Simulation summary

With PBEsol, we obtain for the (100) facet of NiV8 in #139 (d_slab = 4.3 Å) an average nearest-neighbor distance of 2.428 Å, a slab thickness between the outermost nuclei of 2.638 Å and a minimum distance between any two atoms of 2.407 Å. With r2SCAN, we obtain for the (010) facet of LaCa5N4 in #12 (d_slab = 7.2 Å) an average nearest-neighbor distance of 2.312 Å, a slab thickness between the outermost nuclei of 5.711 Å and a minimum distance between any two atoms of 2.160 Å. Calculations on a two-dimensional (2D) nanosheet of NpSe3 in #11 (layer number N = 1) with rVV10 yield an average nearest-neighbor distance of 2.658 Å, a distance between the outermost atomic planes of 6.353 Å, an a-axis lattice constant of 4.111 Å and a length of lattice vector b of 5.720 Å. Calculations on a two-dimensional (2D) nanosheet of Te2As2S in #2 (layer number N = 1) with r2SCAN+D3(BJ) yield an average nearest-neighbor distance of 2.427 Å, a distance between the outermost atomic planes of 5.747 Å, an a-axis lattice constant of 5.892 Å and a length of lattice vector b of 6.738 Å. With r2SCAN, we obtain for the (001) facet of In2RhBa in #63 (d_slab = 16.0 Å) an average nearest-neighbor distance of 2.812 Å, a slab thickness between the outermost nuclei of 14.92 Å and a minimum distance between any two atoms of 2.683 Å. Calculations on a two-dimensional (2D) nanosheet of Ni5AsTe2 in #139 (3 layers thick) with r2SCAN+D3(BJ) yield an average nearest-neighbor distance of 2.462 Å, a distance between the outermost atomic planes of 25.23 Å and a mean interlayer distance of 9.338 Å. With HSE06, we obtain for the (11-20) facet of CuScSe2 in #156 (d_slab = 3.9 Å) an average nearest-neighbor distance of 2.449 Å, a slab thickness between the outermost nuclei of 2.508 Å and a minimum distance between any two atoms of 2.417 Å. With r2SCAN, we obtain for the (100) facet of Fe2La3N3P2 in #139 (d_slab = 7.5 Å) an average nearest-neighbor distance of 2.099 Å, a slab thickness between the outermost nuclei of 5.945 Å and a minimum distance between any two atoms of 1.715 Å. Calculations on the (001) surface of HfTi5Ga6 in Immm (17.9 Å film) with r2SCAN yield an average nearest-neighbor distance of 2.779 Å, a slab thickness between the outermost nuclei of 16.14 Å and a minimum distance between any two atoms of 2.737 Å. With r2SCAN, we obtain for the (100) surface of HfPdCuSi2 in I-4m2 (7.5 Å film) an average nearest-neighbor distance of 2.386 Å, a slab thickness between the outermost nuclei of 5.660 Å and a minimum distance between any two atoms of 2.244 Å. With r2SCAN, we obtain for the (11-20) facet of PdPt2Ge4 in #166 (d_slab = 9.9 Å) an average nearest-neighbor distance of 2.486 Å, a slab thickness between the outermost nuclei of 8.368 Å and a minimum distance between any two atoms of 2.410 Å. Calculations on the (001) facet of tin dioxide (SnO2) in #227 (d_slab = 8.9 Å) with r2SCAN yield an average nearest-neighbor distance of 2.071 Å, a slab thickness between the outermost nuclei of 7.123 Å and a minimum distance between any two atoms of 2.012 Å. With r2SCAN, we obtain for the (010) facet of In2Ti3Se6 in #12 (d_slab = 16.0 Å) an average nearest-neighbor distance of 2.613 Å, a slab thickness between the outermost nuclei of 14.98 Å and a minimum distance between any two atoms of 2.401 Å. Calculations on a two-dimensional (2D) nanosheet of MnCa2Br6 in #12 (layer number N = 1) with r2SCAN+rVV10 yield an average nearest-neighbor distance of 2.780 Å, a distance between the outermost atomic planes of 3.213 Å, an a-axis lattice constant of 4.077 Å and a length of lattice vector b of 21.26 Å. With r2SCAN, we obtain for the (001) surface of SrPdP in P213 (6.4 Å film) an average nearest-neighbor distance of 2.550 Å, a slab thickness between the outermost nuclei of 5.612 Å and a minimum distance between any two atoms of 2.287 Å. Calculations on the (100) facet of Al4Ag2Ni in #107 (d_slab = 4.3 Å) with PBEsol yield an average nearest-neighbor distance of 2.653 Å, a slab thickness between the outermost nuclei of 2.821 Å and a minimum distance between any two atoms of 2.393 Å. Calculations on a film, in (110) orientation, of AuMgSb (≈11-Å-thick layer with the outermost Mg substituted by Sn, indices in the ordered crystal's lattice basis) with PBEsol yield an average nearest-neighbor distance of 2.763 Å, a distance between the outermost atomic planes of 9.646 Å and a substituent–host nearest-neighbor distance in the film of 2.843 Å. With r2SCAN, we obtain for the (001) facet of CuYS2 in #19 (d_slab = 12.4 Å) an average nearest-neighbor distance of 2.368 Å, a slab thickness between the outermost nuclei of 12.11 Å and a minimum distance between any two atoms of 2.187 Å. Calculations on the (100) surface of Nb2S in P4/nmm (8.3 Å film) with r2SCAN yield an average nearest-neighbor distance of 2.528 Å, a slab thickness between the outermost nuclei of 6.881 Å and a minimum distance between any two atoms of 2.421 Å. With r2SCAN, we obtain for the (010) surface of Sc3Cu in Immm (4.8 Å film) an average nearest-neighbor distance of 2.647 Å, a slab thickness between the outermost nuclei of 2.491 Å and a minimum distance between any two atoms of 2.543 Å. Calculations on the (110) facet of ordered HgS0.5Se0.5 in #122 (d_slab = 12.7 Å) with r2SCAN yield an average nearest-neighbor distance of 2.532 Å, a slab thickness between the outermost nuclei of 11.18 Å and a minimum distance between any two atoms of 2.490 Å. Calculations on a (001) film of TiCo (about 8 Å thick, with Ir for the outermost Co) with PBEsol yield an average nearest-neighbor distance of 2.464 Å, a distance between the outermost atomic planes of 6.450 Å and a substituent–host nearest-neighbor distance in the film of 2.441 Å. With r2SCAN, we obtain for the (101) facet of Cu3YSr2O6 in #123 (d_slab = 10.7 Å) an average nearest-neighbor distance of 2.006 Å, a slab thickness between the outermost nuclei of 9.670 Å and a minimum distance between any two atoms of 1.765 Å. With r2SCAN, we obtain for the (010) facet of AuNaSe2 in #14 (d_slab = 8.4 Å) an average nearest-neighbor distance of 2.592 Å, a slab thickness between the outermost nuclei of 6.092 Å and a minimum distance between any two atoms of 2.426 Å.